Computed values

Crystal  Space group  System  Functional  Remark  Result
TaReS₄  P3̄m1, no. 164  at 6 GPa  rev-vdW-DF2  -  DOS near E_F (about ±0.4 eV) 0.700 states/eV per atom
ScRh₆C₂S₂  Pm, no. 6  +3% biaxial strain in the (100) plane, other dimensions held  GGA-PBE  -  DOS near E_F (about ±0.4 eV) 0.648 states/eV per atom; strain energy 18.51 meV per atom; average in-plane stress (tensile positive) 6.272 GPa
ordered Mg₀.₅Hg₀.₅Te  P4/mmm, no. 123  -  PBEsol+D3(BJ)  -  DOS near E_F (about ±0.4 eV) 0.352 states/eV per atom
Mo6TlSe8  R-3  -  GGA-PBEsol  -  DOS near E_F (about ±0.4 eV) 0.518 states/eV per atom
Fe₂CoPtNi₈  Amm2, no. 38  -  GGA-PBE  -  DOS near E_F (about ±0.4 eV) 1.007 states/eV per atom; degree of spin polarisation around E_F -55.60 %; maximum local spin moment 2.877 Bohr magnetons
Ga₄Al₂N₃As₃  P3m1, no. 156  -2% biaxial strain in the (0001) plane  r²SCAN  -  DOS near E_F (about ±0.4 eV) 0.074 states/eV per atom; strain energy 8.317 meV per atom; average in-plane stress (tensile positive) -4.153 GPa
Nb₄AlTe₈  F4̄3m, no. 216  -3% biaxial strain in the (111) plane  optB88-vdW  -  DOS near E_F (about ±0.4 eV) 0.497 states/eV per atom; strain energy 7.488 meV per atom; average in-plane stress (tensile positive) -2.885 GPa
InAs  Cmcm, no. 63  -  SCAN  -  DOS near E_F (about ±0.4 eV) 0.355 states/eV per atom
Re2SSe3  P3m1  -  GGA-PBE  -  DOS near E_F (about ±0.4 eV) 0.699 states/eV per atom
Sb₃Te₄  P6₃/m, no. 176  -  GGA-PBEsol  doubtful  DOS near E_F (about ±0.4 eV) 0.462 states/eV per atom
Li₂CaSi  Fm3̄m, no. 225  -  GGA-PBEsol  doubtful  DOS near E_F (about ±0.4 eV) 0.068 states/eV per atom
Na8InHg3Pb4  P-6m2  +3% biaxial strain in the (0001) plane  GGA-PBE  -  DOS near E_F (about ±0.4 eV) 0.339 states/eV per atom; strain energy 9.778 meV per atom; average in-plane stress (tensile positive) 1.549 GPa
In₅GaN₅Sb  P3m1, no. 156  -  GGA-PBE  -  DOS near E_F (about ±0.4 eV) 0.153 states/eV per atom
FePtNi₆  Cmcm, no. 63  -  rVV10  -  DOS near E_F (about ±0.4 eV) 1.186 states/eV per atom; degree of spin polarisation around E_F -50.24 %; maximum local spin moment 2.831 Bohr magnetons
SnGe₂O₃  P4/mmm, no. 123  -  r²SCAN  -  DOS near E_F (about ±0.4 eV) 0.248 states/eV per atom
monoclinic Nb6C5  C2/m  -  PBEsol+SOC  -  DOS near E_F (about ±0.4 eV) 0.343 states/eV per atom